1. pristine (101) facet of anatase TiO₂, etch step *OH + *OH → *O + H2O(g) (H2O forming from OH and a neighbouring OH; once the site has reacted with 2 HBr), supercell cross-section 1.16 nm²: HSE06-D3(BJ)//r²SCAN+rVV10 (remark: not checked against measurements; includes a rearrangement after desorption) desorption energy E_des of the volatile product 0.71 eV
2. tetragonal MgF₂, bromine-on-fluorine substitution: r²SCAN with HSE06 band edges (remark: the carriers may be the host's own; a charge may not be stable) highest stable charge q 4 e
3. low-cristobalite SiO₂(101) covered with OCH₃ at an areal density of 4.9 nm⁻², N atom (in C2H6N; bonded to 2 C, and to C of the surface) of reacted SiMe3(NMe2) (split into C3H9Si (on O) and C3H9N (with CH3 from the slab, with no bond to the surface)), surface coverage 0.61 nm⁻²: r²SCAN ΔSCF on r²SCAN+rVV10 geometries (remark: not checked against measurements; other products may be lower) EB(N 1s) − EB(N 1s of N bonded to 2 C and one Si in SiMe3(NMe2) gas) 0.16 eV, initial-state N 1s binding-energy shift vs. N bound to 2 C and Si in gas-phase (dimethylamino)trimethylsilane (DMATMS) 0.52 eV, N 1s XPS shift, final-state part (ref. N bonded to 2 C and 1 Si in SiMe3(NMe2) gas) -0.36 eV
4. germanium (100)-(2×1) surface, dimer dangling bonds each saturated by one H, reaction Ge-H* + InMe3 → Ge-Me* + InHMe2 (ligand's swap with surface hydrogen), periodic surface cell, 1.28 nm²: r²SCAN+rVV10 d(Ge–C) at the TS (bond formed) 2.57 Å, d(In–H) at the TS (bond formed) 1.90 Å, TS bond length of the Ge–H bond that is cleaved 1.76 Å, TS bond length of the In–C bond that is cleaved 2.37 Å, lower bound on ν_imag at the transition state 174 1/cm
5. SiH₂I₂* → SiH₂I* + I* step on Ni-terminated δ-Ni₂Si (100) (indexed with b < a < c) bearing a precoverage of 22.9 Ni per square nanometre, cell cross-section 1.05 nm^2: harmonic transition-state theory on rev-vdW-DF2 (remark: this method missed its lab check on clean surfaces' barriers; the saddle is mainly another motion than the bond's breaking; further bonds break past the saddle) log10 γ at 300 °C, γ = reaction probability per gas-surface collision 0.0
6. amorphous-phase ZnSnO₃, reaction Zn-O + H2O → Zn-OH + H-O of one molecule with one Zn-O bond, averaged over 3 representative bonds: PBE0-D3(BJ) on r²SCAN+rVV10 geometries (remark: the same calculation in r2SCAN+rVV10 missed its lab check on reaction energies; a learned potential made the glass; the search is unsure in glasses with a metal; the search may have missed a lower form; at some sites the energy may include a settling of the glass) energy change on reaction, starting from the free gas and the gas-free glass (negative when favoured) 1.12 eV
7. clean Mo(110), band of the C-H stretch of CH3 bonded to C (the higher in wavenumber of 2 such; one mode per cell) at the reacting site before the step Et* → CH2=CH2* + H* (earlier: Et is adsorbed alone), supercell cross-section 1.1 nm²: rev-vdW-DF2 (remark: such values missed their lab check in r2SCAN+rVV10) ω_harm 2955 1/cm
8. gaseous zirconium tetraiodide (ZrI4), I atom (bonded to Zr; one of 4 alike), one molecule in free space: all-electron r²SCAN ΔSCF on r²SCAN+rVV10 geometries (remark: its lab check passed, but lacked some of these elements) ΔBE(I 3d5/2) vs. I bonded to H in HI(g) -1.24 eV
9. Y-doped wurtzite Al₀.₆₇Sc₀.₃₃N with Y on 16.7% of cation sites, film orientation (0001), biaxial strain +1%, one Al₂₄Sc₁₆Y₈N₄₈ SQS, switching path: uniform, via layered hexagonal: r2SCAN (remark: the same calculation in r2SCAN+rVV10 missed its lab check; real films switch at far lower fields) Ec (intrinsic, max. path slope, forward) 15.6 MV/cm, intrinsic coercive field for backward switching, from the steepest slope of the energy path 16.0 MV/cm
10. amorphous InGaZnO4 (cooled at 270 K/ps), O atom (bonded to 3 Ga; 2.89 Å from the defect) at an O vacancy with one H 3.6 Å away (charge -1; as H on metal; the missing O was bonded to 2 In and 1 Ga; the metals nearest to the vacant site are Zn at 1.5 Å, In at 1.9 Å, Zn at 2.1 Å, Zn at 2.6 Å and Ga at 3.0 Å): HSE06 on r²SCAN geometries (remark: such values missed their lab check; a learned potential made the glass; metals trap two of the electrons, and in HSE06 such forms are almost never as stable as charge +1; includes a lasting rearrangement of the glass; the sign means little, as η is near 1) C_Q(¹⁷O) -4.11 MHz
11. Al(CH₃)₂Cl* → Al(CH₃)Cl* + CH₃* step on Al-terminated Al₃Ta(110) already holding 8.6 CH₃* per nm², cell cross-section 1.4 nm^2: rev-vdW-DF2 (remark: this method missed its lab check on clean surfaces' barriers; the layer has a lower arrangement that the search missed; the layer rearranges into a higher form than its reference, and a lower one may exist) activation barrier relative to the adsorbed reactant 2.90 eV, Ea,app (from the gas-phase reactant) 2.35 eV
12. gas-phase reaction CpRu(CO)2(C2H5) + CH₃CH₂OH → Ru(CH₃CH₂O)(C₂H₅)(CO)₂ + C5H6: transition-state theory with Eckart tunneling on PW6B95-D3(BJ)//ωB97X-D3(BJ) (remark: the same calculation in ωB97M-V missed its lab check on rates) log10 k at 100 °C (high-pressure limit, k in cm³ molecule⁻¹ s⁻¹) -33.1, log10 k at 200 °C (high-pressure limit, k in cm³ molecule⁻¹ s⁻¹) -29.3, log10 k at 300 °C (high-pressure limit, k in cm³ molecule⁻¹ s⁻¹) -26.8, log10 k at 400 °C (high-pressure limit, k in cm³ molecule⁻¹ s⁻¹) -25.1
13. amorphous Si₂N₂O (NH₂: 1.7 nm⁻², OH: 3.4 nm⁻², NH: 3.4 nm⁻²), surface N atom (bonded to 3 H and Si; donating an H bond to F, donating an H bond to N; 0.5 Å below the adsorbate-free surface's top heavy atom) beside intact adsorbed WF6, surface coverage 0.85 nm⁻²: r²SCAN+rVV10 (remark: one small patch, and a learned potential made the glass; the surface is metastable, as it has a lower form; a bond of the surface opens) shortest N–H bond length 1.02 Å, length of the longest nitrogen–hydrogen bond 1.05 Å, internuclear distance of the nitrogen-silicon bond 1.81 Å, donated H-bond length (H···F) 1.57 Å, donated H-bond length (H···N) 2.14 Å
14. initially bare Si(100), with buckled dimers (p(2×2)), after adsorbing 1.7 S per nm², removal of one surface atom as Si(g), 1.18 nm² cell: RPBE//r²SCAN+rVV10 (remark: not checked against measurements; an upper bound) lowest removal energy found among the sites, with any ligands supplied by the surface 4.73 eV
15. 2H-AlN, complex of interstitial hydrogen and a calcium-on-aluminum substitution, μ_tot(q = +1) = 1 μB, μ_tot(q = 0) = 0 μB: DD-r²SCAN (remark: such values missed their lab check) vertical PL energy, conduction band electron captured by the defect at q = +1 4.71 eV, vertical defect-to-conduction-band transition energy, initial charge 0 6.46 eV, Eem^vert (h⁺ capture, initial q = 0) 0.19 eV, vertical excitation energy from the VBM to the defect level, initial charge state +1 1.93 eV
16. Re at the Σ5 (310)[001] symmetric tilt grain boundary in bcc W, substituting for W 2.1 Å from the boundary plane, one solute atom per 0.79 nm²: r2SCAN (remark: this method missed its lab check) segregation energy from substitutional solution in bulk tungsten (negative when the solute is bound) -0.25 eV
17. Ru at the Σ11 (332)[1-10] symmetric tilt grain boundary in fcc Cu, substituting for Cu, 0.83 solute atoms per nm²: LAK + Landauer transport (remark: the same calculation in r2SCAN missed its lab check on pure metals' clean boundaries; may not be converged) segregation-induced change in GB specific resistance 0.105 fΩ m², resistance-area product 0.292 fΩ m², 1 − T̄ (T̄ = mean electron transmission probability) 24.6 %, G/A (Landauer) 0.8445 ×10¹⁵ S/m²
18. gas-phase CF₃⁺ formation via e⁻ + Sb(CF₃)₂ → Sb(CF₃) + CF₃⁺ + 2e⁻: CCSD(T)//ωB97X-D3(BJ) (remark: not checked against measurements) Eth (thermochemical, 0 K) 11.15 eV
19. clean m-HfO₂(1̄11), surface O atom (bonded to 3 Hf, and to Hf of the adsorbate; 1.3 Å below the adsorbate-free surface's top heavy atom) beside the adsorbed product of the step Hf(NMe2)3* → Hf(NMe2)2* + NMe2* (earlier: Hf(NMe2)4 dissociates at its bond to NMe2), surface coverage 0.76 nm⁻²: r²SCAN ΔSCF on r²SCAN+rVV10 geometries (remark: its lab check passed, but had no case like this; the product may have lower forms) EB(O 1s) (adsorbate-free surface E_vac = 0, calibrated to one experimental line) 535.13 eV, O 1s chemical shift referenced to the substrate's own O 1s line -0.35 eV, initial-state contribution to the O 1s core-level shift relative to the substrate peak -0.38 eV, final-state component of the O 1s CLS (referenced to the substrate line) 0.03 eV
20. gas-phase ion-pair formation e⁻ + Fe(iPr-amd)2 → Fe(iPr-amd)⁺ + iPr-amd⁻ + e⁻, iPr-amd: N,N'-diisopropylacetamidinato: PBE0-D3(BJ)//ωB97X-D3(BJ) (remark: not checked against measurements) Eth (thermochemical, 0 K) 8.10 eV
21. antipolar orthorhombic (Pbca) HfO2 with Y on 12.5% of the cation sites and W on 6.25% of the cation sites, stress-free, one quasi-random Hf26Y4W2O64 cell: PBEsol (remark: not checked against measurements) pseudocubic short-axis length 5.023 Å, bpc (apc ≤ bpc ≤ cpc) 5.076 Å, longest pseudocubic lattice parameter 5.240 Å
22. clean m-ZrO₂(1̄11), N atom (in C12H29N3Ta; bonded to C and Ta, and to Zr of the surface) of reacted Ta(NtBu)(NEt2)3 (split into C12H29N3Ta (on O and Zr) and C4H10N (on Zr)), surface coverage 0.56 nm⁻²: HSE06 ΔSCF on r²SCAN+rVV10 geometries (remark: its lab check passed, but had no case like this; other products may be lower) EB(N 1s) (adsorbate-free surface E_vac = 0, calibrated to one experimental line) 402.27 eV
23. Al(CH₃)₂Cl adsorbed on an aluminum-terminated Al₃Ti(110) slab precovered with 15.0 fluorine atoms per nm², cell cross-section 1.4 nm^2: optB88-vdW//rev-vdW-DF2 (remark: the same calculation in rev-vdW-DF2 missed its lab check on clean surfaces; the surface itself rearranges; the layer rearranges into a higher form than its reference, and a lower one may exist; an adsorbate has partly split; an adsorbed state may be short-lived; the layer has a lower arrangement that the search missed; may include a further rebuilding of the surface; it binds differently on the clean surface) weakening of adsorption relative to the clean surface (positive if weaker) -0.30 eV
24. Si₄O₅N₂/Si(001), Si atom (bonded to 1 F at 1.58 Å, 2 O at 1.64 to 1.65 Å and 1 N at 1.75 Å; bonded to the added F; 2.4 Å into the amorphous Si4O5N2 from the interface) at an O vacancy with added F (charge 0; spin moment 1 μB; 2.1 Å into the amorphous Si4O5N2 from the interface) in a stack: PBEsol ΔSCF on HSE06 geometries (remark: atoms' shifts narrowly missed their lab check; one small model of the interface; the frozen core made Si's shifts 12% too large in test molecules) initial-state Si 2p binding energy shift relative to the same atom in the defect-free structure 0.16 eV, final-state contribution to the Si 2p core-level shift relative to the same atom without the defect 0.16 eV